First-principles data

At the r²SCAN level, a Zn atom (bonded to 4 O; 3.64 Å from the defect) at an O vacancy holding one H (charge +1; as H on metal; the missing O was bonded to 1 Ga and 2 Zn; nearest metals Ga at 1.7 Å, Zn at 1.8 Å, Zn at 2.4 Å, Zn at 3.3 Å and Zn at 3.4 Å) in reduced-density amorphous InGaZnO4 (ρ = 5.53 g cm⁻³) (remark: such values missed their lab check; a learned potential made the glass) shows a QCC C_Q for Zn-67 of 24.2 MHz and a η_Q of 0.76.